According to TASK, nitrogen vacancy (V_N) in the vicinity of the SiO<sub>2</sub>/GaN(1-100) interface (in the GaN, 0.6 Å away from interface 2, site bonded to 3 gallium and 1 silicon atoms) (remark: one site in one model; shallow levels aren't counted; the defect moves or rebonds away from this site; includes a wider rearrangement of the stack) has a stable charge with the Fermi level at the VBM of GaN of 3 e and a stable charge with the Fermi level at the CBM of GaN of -1 e.
At the TASK level, an interstitial H atom near the interface of Al<sub>0.25</sub>Ga<sub>0.75</sub>N strained in-plane to GaN(0001) (5.0 Å into the Al0.25Ga0.75N from interface 1, the Ga face, (0001), of GaN against Al0.25Ga0.75N, bonded to 1 N at charge +1, bonded to 1 Al + 2 Ga at charge -1) (remark: one site in one model; shallow levels aren't counted) shows a stable charge with the Fermi level at the VBM of GaN of 1 e and a stable charge with the Fermi level at the CBM of GaN of -1 e.
According to TASK, an N vacancy near the interface of Si<sub>3</sub>N<sub>4</sub> on polar GaN surfaces (depth 5.1 Å in a-Si<sub>3</sub>N<sub>4</sub> from interface 1 with the Ga face (0001) of GaN, site with 3 Si neighbours) (remark: one site in one model; shallow levels aren't counted; includes a wider rearrangement of the stack) has a stable charge with the Fermi level at the VBM of GaN of 1 e and a stable charge with the Fermi level at the CBM of GaN of -1 e.
According to HISS, interstitial H near the interface of Al2O3 on GaN(0001) (3.7 Å into the amorphous Al2O3 from interface 1, the Ga face, (0001), of GaN against Al2O3, bonded to 1 O at charge +1, bonded to 1 Al at charge -1) (remark: one site in one model; shallow levels aren't counted; its depth differs with its charge) has a stable charge with the Fermi level at the VBM of GaN of 1 e and a stable charge with the Fermi level at the CBM of GaN of -1 e.